compound  space group  case  functional  remark  result
bixbyite indium oxide  -  Vac_{In}-H_{i} associate, charge -1, spin 1/2, on the In site with 6 O at a mean 2.19 Å, about C1 symmetry, nucleus: In with 6 O at 2.06 to 2.29 Å, 2.29 Å from the atom with the most spin  r2SCAN on HSE06 geometries  this charge is never the stable one  integrated spin magnetization in the atom's Voronoi volume -0.005 electrons
alpha-quartz SiO2  P3221  Cu on Si's site, charge +1, spin 2, about C2 symmetry, nucleus: Si with 4 O at 1.60 to 1.65 Å, 3.08 Å from the atom with the most spin, mean of 2 alike  PBEsol on HSE06 geometries  a lower, rearranged state exists  integrated spin magnetization in the atom's Voronoi volume 0.005 electrons
diamond cubic Si  Fd-3m  Co on Si's site, charge -1, spin 1, about Cs symmetry, nucleus: Si with 4 Si at 2.34 to 2.36 Å, 5.93 Å from the atom with the most spin  hybrid DFT (HSE06)  -  integrated spin magnetization in the atom's Voronoi volume 0.013 electrons; integrated s spin density inside the atomic PAW sphere 0.002 electrons; atomic p spin population ρ_p (PAW sphere) 0.005 electrons
monoclinic hafnium oxide  -  Ni_{i}, charge -1, spin 1/2, about C1 symmetry, nucleus: Hf with 7 O at 2.10 to 2.29 Å and 1 Ni at 2.61 Å, 2.61 Å from the atom with the most spin  r2SCAN on HSE06 geometries  this charge is never the stable one  integrated spin magnetization in the atom's Voronoi volume 0.054 electrons